Computed values

compound & symmetry & case & functional & remark & result \\
\hline
Al(CH3)Cl2 adsorbed on Ni(111) & - & - & r2SCAN+rVV10//rev-vdW-DF2 & the same calculation in rev-vdW-DF2 missed its lab check; a bond is so stretched that an adsorbate may be little more than its pieces; some starts fell apart, so it may be short-lived & adsorption energy (negative if bound) -2.18 eV; formation energy (against Al(s), CH4(g), HCl(g) and H2(g)) -3.73 eV \\
cubic Sc₂Ir & Fd3̄m & relaxed using the r2SCAN functional & r2SCAN + SOC + Boltzmann transport with a constant relaxation time & the same calculation in r2SCAN missed its lab check on Hall coefficients for a constant mean free path & ordinary weak-field Hall coefficient at 295 K (negative if electron-like) -11.7 ×10⁻¹⁰ m³/C \\
CNH adsorbed on the Al/Ni termination of NiAl(110) & - & - & rev-vdW-DF2 & this method missed its lab check & formation energy (against CH4(g), NH3(g) and H2(g)) 2.03 eV \\
β-Si₃N₄ & P6₃/m & O-O pair (Oᵢ–Oᵢ), lowest-energy configuration for each charge state & r2SCAN & not checked against measurements & relaxation volume (charge -2, Fermi level at the valence band top) 12.0 Å³; relaxation volume (charge -2, Fermi level at the conduction band bottom) 7.4 Å³; slope of the formation energy with tensile biaxial strain in the (001) plane (charge -2, Fermi level at the valence band top) -320 meV/%; slope of the formation energy with tensile strain under uniaxial stress along [100] (charge -2, Fermi level at the valence band top, minimum over orientations) -179 meV/%; slope of the formation energy with tensile strain under uniaxial stress along [100] (charge -2, Fermi level at the valence band top, maximum over orientations) -19 meV/% \\
Si(001)-(2×1)-Cl surface with the in-plane lattice strained −1.5% from its unstrained value & - & reaction H2(g) + Cl* → H* + HCl(g) (exchange with a surface group; the two bonds swap partners) at a surface Si atom, A = 2.29 nm² per surface cell & r2SCAN+rVV10 & not checked against measurements & adsorption energy before reaction (negative if bound) -0.03 eV; reaction energy (from the separated reactants to the separated products) 0.76 eV; reaction energy (from the separated reactants to the adsorbed products, before desorption) 0.62 eV; desorption energy of the gaseous product 0.14 eV \\
bare RuAl(110) & - & I atom (bonded to Ti, and to 2 Ru of the surface; one of 3 alike) of intact adsorbed TiI4, coverage 1.00 per nm² & RPBE ΔSCF on r2SCAN+rVV10 geometries & its lab check passed, but had no case like this; partly dissociated, with a bond stretched by over 18%; at best metastable, as a reacted form is lower & core-level I 3d5/2 binding energy (from the Fermi level, calibrated to one measured line) 620.00 eV \\
free-standing HfO₂ slab (parent phase: polar orthorhombic Pca21, orientation: (111), cation layers: 3) & - & polarization along c, 1 F⁻ adsorbed on the positive surface and 1 O replaced by F on the negative surface per 45 Å² cell & r2SCAN+rVV10 & the same calculation in HSE06 missed its lab check; the k-mesh can miss a band edge & ionisation energy (from the bulk band edge, polarization's positive face) 7.92 eV; ionisation energy (from the bulk band edge, polarization's negative face) 7.37 eV \\
stepped (0001) surface of 4H-SiC (bilayer step height), all other surface sites capped by H & - & reaction SiF4(g) → SiF3* + F* (dissociative adsorption) at two neighbouring atoms of a step's edge (bare C and bare C), A = 2.62 nm² per surface cell & transition-state theory on HSE06-D3(BJ)//r2SCAN+rVV10 & r2SCAN+rVV10 missed its lab check on barriers; a barrierless path may exist; a spin crossing wasn't calculated & log10 of the rate of crossing the barrier in s⁻¹ (from the gas at 1 Torr, per free site, 1100 °C) -2.5; log10 of the rate of crossing the barrier in s⁻¹ (from the gas at 1 Torr, per free site, 1350 °C) -1.6; log10 of the rate of crossing the barrier in s⁻¹ (from the gas at 1 Torr, per free site, 1600 °C) -1.0 \\
SiO₂ (amorphous, ordinary density, from bond switching) & - & one H2O molecule, at rest in the deepest energy well of a single cell, centered 2.11 Å from the closest atom of the undisturbed matrix, with a closest contact of 1.83 Å between H and O & r2SCAN+rVV10 & the glass is a bond-switching model & harmonic wavenumber of the guest with the glass held still (7th highest mode) 440 cm-1; harmonic wavenumber of the guest with the glass held still (8th highest mode) 360 cm-1; harmonic wavenumber of the guest with the glass held still (9th highest mode) 200 cm-1 \\
dissociation of adsorbed CHNH into adsorbed HCN and H on the Al/Rh-terminated RhAl(110) surface & - & - & rev-vdW-DF2 & not checked against measurements & reaction energy (each species adsorbed separately) 0.13 eV \\
gaseous ZrCl3(NEt2) & - & - & PBE0-D3(BJ) & - & shortest Zr-Cl distance (centre to ligand) 2.343 Å; longest Zr-Cl distance (centre to ligand) 2.357 Å; Zr-N distance (centre to ligand) 1.967 Å; intrinsic atomic orbital charge on the central Zr 1.29 e; Bader charge on the central Zr 2.36 e \\
bare (111) face of copper & - & reaction Ta(NMe2)5 → C10H29N5Ta* + H* (by C-H scission; Ta(NMe2)5 = pentakis(dimethylamido)tantalum) at a full inhibitor layer of butanethiol (bound by BuSH → C4H9S* + ½ H2; 6.1 per nm²), less one molecule per cell,, A = 1.48 nm² per cell & rev-vdW-DF2//r2SCAN+rVV10 & not checked against measurements; a surface atom is drawn up, over an unknown barrier; from a constrained structure, not a true saddle & transition-state energy (relative to the separated reactants) 2.92 eV; activation barrier (from the adsorbed state) 3.41 eV; shift of the transition-state energy by the inhibitor (inhibited less uninhibited surface, each at its best site) 3.26 eV \\
wurtzite AlN & P6₃mc & Ge on the Al site (Ge_Al), 0 charge state, S = 1/2, symmetry close to Cs & HSE06 & this charge is never the stable one & net spin on all the Al atoms 0.17 electrons; net spin on all the Ge atoms 0.27 electrons; net spin on all the N atoms 0.55 electrons \\
H-terminated Ge(100)-(2×1) (one H per dimer atom) & - & gain peak (mostly the N-C stretch of CH3 bonded to N) in the infrared difference spectrum (after less before, reacting groups only, field normal to the surface, 20 cm-1 line width) of the step Ge-H* + Hf(NEtMe)4 → Ge-Hf(NEtMe)3* + HNEtMe, in-plane cell area of 1.3 nm² & r2SCAN+rVV10 & the product may have lower forms & harmonic wavenumber 992 cm-1 \\
clean monoclinic ZrO₂(1̄11) surface & - & Si atom (bonded to 2 N and 2 C) of intact adsorbed SiMe2(NMe2)2, θ = 0.75 nm⁻² & r2SCAN on r2SCAN+rVV10 geometries & - & Bader charge of Si (ground state) 2.90 e; Bader charge of Si (with the core hole, counting its charge) 2.25 e; adsorbate's gain of Bader electrons with the core hole (which overstates the charge transfer) 0.14 \\
initially bare Al(110), after adsorbing 1.1 I per nm² & - & reaction HI(g) → I(surface) + 1/2 H2(g), 0.90 nm² cell & rev-vdW-DF2//r2SCAN+rVV10 & r2SCAN+rVV10 missed its lab check & mean reaction energy (from zero up to this coverage) -1.58 eV \\